First-principles data

aqueous-phase H₂SO₅ oxidation of the Si-H bond, with Si(OSiH₃)(SiH₃)₂-H as a cluster model of the native oxide of silicon, 3 extra explicit H2O, preassociated etchant at 1 mol/L, concerted oxidation; PBE0-D3(BJ)/SMD//B3LYP-D4 (remark: this method missed its lab check; the change with temperature is unreliable; another saddle is lower in this method); log10 of the Eyring rate per bond in s⁻¹ (80 °C, 1 mol/L of preassociated etchant) -6.4; log10 of the Eyring rate per bond in s⁻¹ (130 °C, 1 mol/L of preassociated etchant) -5.1
wet-chemical oxidation of the Si-H bond of SiF₃-H by H₂O₂ with added HCl in aqueous solution, 1 mol dm⁻³ preassociated etchant, 3 further water molecules treated explicitly, oxidation in more than one elementary step; LC-ωPBE-D3(BJ)/SMD//B3LYP-D4 (remark: this method missed its lab check; the change with temperature is unreliable); log10 of the Eyring rate per bond in s⁻¹ (80 °C, 1 mol/L of preassociated etchant) -5.1
aqueous SiF₃-CH₂SiH₃ + NH₂O⁻ reaction (Si-C bond broken, SiC or SiCO cluster model), microsolvated by 3 extra waters, 1 mol/L etchant, associative route; DLPNO-CCSD(T)/CBS//B3LYP-D4 plus ωB97M-V/SMD solvation (remark: this method missed its lab check; the change with temperature is unreliable); log10 of the Eyring rate per bond in s⁻¹ (80 °C, 1 mol/L of etchant) -8.1
aqueous cleavage of the Si-B bond of Si(OH)3-BH3⁻ (a cluster model of boron-doped silicon) by F⁻, explicit solvation by 3 extra waters, 1 molar etchant, dissociative channel; PBE0-D3(BJ)/SMD//B3LYP-D4 (remark: this method missed its lab check; the change with temperature is unreliable; continuum solvation is poor at so high a charge); log10 of the Eyring rate per bond in s⁻¹ (80 °C, 1 mol/L of etchant) -10.0
Al–Sb bond cleavage in AlCl₂(H₂O)-SbH₂ (a cluster model of AlSb) by HCl in aqueous solution, direct reaction with 1 M pre-associated etchant without forming an adduct, 3 extra explicit solvent waters; r2SCAN-D4/SMD//B3LYP-D4 (remark: this method missed its lab check; the change with temperature is unreliable; the metal has fewer neighbors than in many solids, so may react far more easily than its film; the metal may hold too few waters; ωB97M-V's barriers on metals are below measured ones); log10 of the Eyring rate per bond in s⁻¹ (80 °C, 1 mol/L of preassociated etchant) 3.4
aqueous-phase OH⁻ attack cleaving the B–O linkage of a B(OH)₂-OSi(OH)₃ cluster representing borosilicate glass, microsolvated with 1 extra H2O, 1 mol·L⁻¹ etchant, associative (via adduct); r2SCAN-D4/SMD//B3LYP-D4 (remark: this method missed its lab check; the change with temperature is unreliable; with so few waters the barrier may be far off); log10 of the Eyring rate per bond in s⁻¹ (80 °C, 1 mol/L of etchant) 6.0
Ge–O bond-breaking reaction between the F⁻ ion and Ge(OH)₃-OH under aqueous conditions, microsolvated by 3 extra waters, 1 mol/L etchant, associative route; ωB97M-V/SMD//B3LYP-D4 (remark: this method missed its lab check); log10 of the Eyring rate per bond in s⁻¹ (25 °C, 1 mol/L of etchant) 0.4; log10 of the second-order Eyring rate constant per bond in L mol⁻¹ s⁻¹ (25 °C, dilute limit) 0.4
wet-etch reaction in which liquid water breaks the Si-Si bond of silicon modeled as a SiH₂(SiH₃)-SiH₃ cluster, +4 explicit H2O, pure H2O, direct, no adduct; LC-ωPBE-D3(BJ)/SMD//B3LYP-D4 (remark: this method missed its lab check; the change with temperature is unreliable); log10 of the Eyring rate per bond in s⁻¹ (80 °C, in pure water) -8.6; log10 of the Eyring rate per bond in s⁻¹ (160 °C, in pure water) -6.2
the aqueous cleavage of the Si-N bond of Si(NH2)2-NH in the ring Si(NH2)2NH(SiH2NH)3 (a cluster model of silicon nitride) by H3PO4, 3 further explicit waters, etchant at 1 mol/L, associative path; PBE0-D3(BJ)/SMD//B3LYP-D4 (remark: this method missed its lab check; the change with temperature is unreliable; ωB97M-V's Si-N barriers are far below those from measured etch rates); log10 of the Eyring rate per bond in s⁻¹ (80 °C, 1 mol/L of etchant) 7.5; log10 of the Eyring rate per bond in s⁻¹ (160 °C, 1 mol/L of etchant) 8.0
Si–N bond-breaking reaction between H₃PO₄ and SiF₃-NHSi(OH)₃ (silicon nitride in the cluster approximation) under aqueous conditions, microsolvated by 3 extra waters, 1 mol/L etchant, associative route; PBE0-D3(BJ)/SMD//B3LYP-D4 (remark: this method missed its lab check; the change with temperature is unreliable; another path, with a much lower barrier, may be taken instead; ωB97M-V's Si-N barriers are far below those from measured etch rates); log10 of the Eyring rate per bond in s⁻¹ (80 °C, 1 mol/L of etchant) 7.5; log10 of the Eyring rate per bond in s⁻¹ (160 °C, 1 mol/L of etchant) 6.3
aqueous Si-N bond cleavage of SiF₂-NH in the SiF₂NH(SiH₂NH)₃ ring (silicon nitride cluster model) by HF with H₃O⁺, 3 additional explicit water molecules, 1 M preassociated etchant, associative pathway; ωB97M-V/C-PCM//B3LYP-D4 (remark: this method missed its lab check; the change with temperature is unreliable; another path, with a much lower barrier, may be taken instead; ωB97M-V's Si-N barriers are far below those from measured etch rates); log10 of the Eyring rate per bond in s⁻¹ (80 °C, 1 mol/L of preassociated etchant) 5.2
the aqueous cleavage of the Si-Si bond of SiH(SiH3)2-SiH3 (a cluster model of silicon) by OH⁻, 1 further explicit water, etchant at 1 mol/L, associative path; ωB97M-V/C-PCM//B3LYP-D4 (remark: this method missed its lab check; the change with temperature is unreliable; with so few waters the barrier may be far off); log10 of the Eyring rate per bond in s⁻¹ (80 °C, 1 mol/L of etchant) 7.0